Compound  Symmetry  System  Method  Valence band maximum below the vacuum level [eV]
(010) monoclinic K2Li2ThS4 surface  C2/m  slab thickness = 4.1 Å  HSE  5.37
(010) monoclinic Ga3Al2NP4 surface  Cm  slab thickness = 5.6 Å  PBEsol+D3(BJ)  5.47